First-principles data

crystal	case	theory	remark	Bader charge of Mo (ground state) [e]	Bader charge of Mo (with the core hole, counting its charge) [e]
Mo(110)-(2×1) with 0.5 ML of O in threefold hollow sites	surface Mo atom (bonded to O, H and 10 Mo; 1.2 Å below the adsorbate-free surface's top heavy atom; one of 2 alike) beside reacted SiH2(NEt2)2 (split into C8H21N2Si (on O) and H (on Mo)), adsorbed at an areal density of 0.55/nm²	r2SCAN on r2SCAN+rVV10 geometries	other products may be lower	0.47	0.02